Computed values

When monoclinic In2ScAlN4 (space group P2/m, no. 10) is calculated with PET-OMat-S+D3(BJ) (machine-learned potential), the E_f is -0.7 eV per atom. We ran DFT-PBE on monoclinic Sc2YAlSi4O14 (space group C2, no. 5) and found that its E_f is -3.1 eV per atom. When a sheet of Ge2SeS is calculated with DFT (LDA), the E_f is -0.2 eV per atom. When orthorhombic Ta3MoWC5 (space group Imm2, no. 44) is calculated with DFT-PBE, the E_f is -0.3 eV per atom.